Simulation summary

| compound | space group | system | functional | work function [eV] |
|---|---|---|---|---|
| MoRu7 | P-6m2 | (11-20) surface, 4.1 Å film | r2SCAN+SOC | 4.32 |
| mu-Ta6Ni7(10-11) surface | - | film thickness 4.1 Å | PBEsol | 4.31 |
| SrRh2Sn2(100) surface | P4/nmm, No. 129 | film thickness 6.8 Å | optPBE-vdW | 3.90 |
| TaNbWMo(110) surface | P4mm, No. 99 | film thickness 9.0 Å | LDA | 4.84 |
| Sc2NiGa(110) surface | P4/mmm, No. 123 | film thickness 6.8 Å | r2SCAN+rVV10 | 3.92 |
| Zr5Ga3 | - | (101) thin film, ca. 7 Å thick, outermost gallium exchanged for aluminum | HSE06 | 3.76 |
| Zr4Mn(101) surface | I4/m, No. 87 | film thickness 8.9 Å | v2-sregTM | 3.23 |
| Au5Ag4Al(110) surface | P4/mmm, No. 123 | film thickness 6.2 Å | r2SCAN+rVV10 | 4.65 |